Computed values

FeNbF₆ (P1̄) was studied in r2SCAN+U, where its on-site magnetic moment m_Fe equals 3.45 μ_B and its on-site magnetic moment m_Nb equals -0.48 μ_B. Within r2SCAN, Na₄AlSbO₆ (C2) is found to have a mean Na Bader volume of 7.6 Å^3, a mean Al Bader volume of 3.4 Å^3, a mean Sb Bader volume of 9.3 Å^3 and a mean O Bader volume of 14.7 Å^3.